Compound	Symmetry	System	Method	Maximum isomer shift difference Δδ between ⁵⁷Fe sites [mm/s]	⁵⁷Fe quadrupole splitting [mm/s]
Fe7Zn2O12	No. 141	element: Fe	r2SCAN	0.05	0.39
Fe3NiP4	Pm	element: Fe	r2SCAN	0.05	0.69